Calculated properties

Calculations on Ta(CH3O)2N adsorbed on N-terminated ε-TaN(10-11) with rev-vdW-DF2 yield an adsorbate Ta–N bond length of 1.92 Å.